Computed values

Compound; Space group; System; Theory; Remark; VBM depth below vacuum [eV]
Ti2Fe3Sb2; R3m; (11-20) surface, 10.4 Å film; r2SCAN+rVV10; -; 4.23
(110)-oriented Fe2HfF8 surface; I-42m; 10.4 Å thick; r2SCAN+rVV10; -; 5.26
(001)-oriented TiSe2 surface; Fd-3m; 10.0 Å thick; r2SCAN; -; 5.74
Sn2ZrF8; C2/m; sheet, 2 layers; LDA; -; 6.76
(11-20)-oriented MgCdHg3S5 surface; R3m; 8.3 Å thick; PBEsol+D3; -; 5.65
Sn4TeS7; P3m1; sheet, 1L nanosheet; r2SCAN; doubtful; 6.52
Sn2SSe3; Pmn21; sheet, 1 layer; LDA; doubtful; 6.08
LuOBr; R-3m; sheet, 1 layer; optB88-vdW; -; 7.41
alpha-cristobalite BeF2; P41212; (001) surface, 9.9 Å film; r2SCAN; -; 9.83
(11-20)-oriented SrCa2N2 surface; P-3m1; 5.9 Å thick; r2SCAN+rVV10; -; 2.94
(110)-oriented K2MnH6 surface; Fm-3m; 5.7 Å thick; LDA; -; 5.70
(10-10)-oriented CsK2At3 surface; P-3m1; 18.1 Å thick; HSE06; -; 5.03
(11-20)-oriented Mg2Pb3S4Se surface; R-3m; 4.0 Å thick; HSE06; -; 5.78
(001)-oriented LaSbO4 surface; I41/a; 5.8 Å thick; r2SCAN; -; 7.26
SnPtS3Se; Cm; sheet, 3 layers thick; r2SCAN; doubtful; 6.49
LiSO3F; C2/m; sheet, 1L nanosheet; rVV10; -; 8.31